Computed values

Within RPBE//rev-vdW-DF2, SiCl3N(CH3)2* → N(CH3)2* + SiCl3* on Si-terminated NiSi2(111) (remark: only an estimate, as no saddle converged; further bonds break past the saddle) is found to have an apparent activation energy relative to the gas-phase reactant of 1.58 eV.
Mg_{Ga} in monoclinic Ga2O3 (charge +1, spin 1, on the Ga site with 6 O at a mean 2.00 Å, about C1 symmetry, nucleus: O with 2 Ga at 1.90 Å and 1 Mg at 2.07 Å, 3.0 Å from the atom with the most spin) was studied in r2SCAN on HSE06 geometries, where its ¹⁷O quadrupole coupling constant equals -5.25 MHz and its Voronoi spin population of the atom equals 0.508 electrons.
AlH(CH3) adsorbed on Al/Sc-terminated Al3Sc(111) was studied in rev-vdW-DF2 (remark: some starts fell apart, so it may be short-lived), where its net Bader charge of the adsorbate equals -0.14 e, its work-function difference between the surface with and without the adsorbate, one adsorbate per 1.16 nm² equals -0.05 eV and its largest harmonic frequency of the adsorbed species equals 3022 cm^-1.
Within PBEsol + Landauer transport, a melt-quenched Ti3SiN4 interlayer about 10 Å thick between bcc W(110) electrodes (best of 3 small samples by total energy, bottom/middle/top order, close-packed rows ∥ close-packed rows) (remark: the same calculation in r2SCAN missed its lab check on sharp joins of pure metals; a learned potential made the glass) is found to have a RA of 6.85 fΩ m², a mean reflection coefficient for electrons of 85.9 % and a conductance per area from the Landauer formula of 0.1254 ×10¹⁵ S/m².
polar orthorhombic (Pca21) Hf0.5Zr0.5O2 with Ce on 12.5% of the cation sites (stress-free, one quasi-random Hf14Zr14Ce4O64 cell, uniform polarization reversal with the polar and spacer layers swapping roles) was studied in r2SCAN (remark: not checked against measurements), where its reaction energy of polarization switching, E_final − E_initial, without dopant rearrangement equals 5.0 meV per formula unit and its P_sp (half the switching charge along c) equals 46.2 μC/cm².
Within ωB97M-V//ωB97X-D3(BJ), gaseous MoCl3I (name: trichloroiodomolybdenum) is found to have a Mo 4d contribution to the orbital from which the electron is removed in vertical ionisation of 57 %, a Cl 3p contribution to the orbital from which the electron is removed in vertical ionisation of 25 %, an I 5p contribution to the orbital from which the electron is removed in vertical ionisation of 15 % and a r_rms (ionized orbital, vertical ionization) of 1.9 angstrom.
Hf_{Al} in α-Al2O3 (R-3c) (charge -1, atom: Al with 3 O at 1.81 Å, 2.7 Å from the defect) was studied in r2SCAN, where its ground-state Bader charge of Al equals 2.23 e and its change in Al Bader charge relative to the perfect crystal equals -0.28 e.
the (221) twin boundary in monoclinic HfO2 was studied in r2SCAN (remark: not checked against measurements), where its work of separation, W_sep equals 1.79 J m⁻².
the aqueous cleavage of the Si-C bond of Si(OH)3-CH2SiH3 (a cluster model of SiC or SiCO) by NH2O⁻ (3 further explicit waters, etchant at 1 mol/L, associative path) was studied in ωB97M-V/SMD//B3LYP-D4 (remark: this method missed its lab check; the change with temperature is unreliable; B3LYP-D4 and ωB97M-V disagree, so the saddle may be misplaced), where its ΔG‡ at 80 °C (maximum rise in G from the reactants or any prior minimum) equals 125.9 kJ mol⁻¹ and its log₁₀(k_TST/s⁻¹) per bond (80 °C, [etchant] = 1 M) equals -5.7.
The etch step (*Si)3Si• + CH2F2(g) → (*Si)3SiF + CH2F(g) (the dangling bond taking F from CH2F2) on Si(111) surface with each topmost Si atom bonded to one H atom (simulation cell of 1.15 nm²) was studied in r2SCAN+rVV10 (remark: its k-points omit Γ, so the gap may be too wide), where its pre-reaction highest occupied energy level of the slab with respect to vacuum equals -5.06 eV, its vacuum-referenced lowest unoccupied eigenvalue of the slab prior to the step equals -3.95 eV and its vacuum-aligned highest occupied level of the product slab, free of gaseous products equals -5.25 eV.
Within DD-PBE0 on HSE06 geometries, Ti_{i} in wurtzite GaN (P6_3mc) (charge +1, spin 3/2, about C3v symmetry, nucleus: Ga with 4 N at 1.92 to 1.95 Å, 4.08 Å from the atom with the most spin, mean of 3 alike) (remark: the ground state is unsure; the isotropic part lacks core polarization) is found to have a Fermi contact term for ⁶⁹Ga of -7.26 MHz and an anisotropic part (A∥ − a_iso)/2 of the ⁶⁹Ga hyperfine interaction of -0.59 MHz.
Within r2SCAN, an O atom (bonded to 3 In; 3.04 Å from the defect) at interstitial H (charge +1; as a hydroxyl; nearest metals In at 2.4 Å, Ga at 2.6 Å, In at 2.7 Å, In at 2.9 Å and Ga at 3.2 Å) in amorphous In-Ga oxide (In:Ga = 3:1) (remark: not checked against measurements; a learned potential made the glass; without the cell's charged background, about 0.2 eV higher per unit of positive charge; with the core hole its sign may differ) is found to have an initial-state O 1s core-level binding energy shift relative to the O average in the defect-free film of -0.01 eV and an initial-state O 1s core-level shift (CLS) from the same atom's binding energy in the pristine structure of 0.07 eV.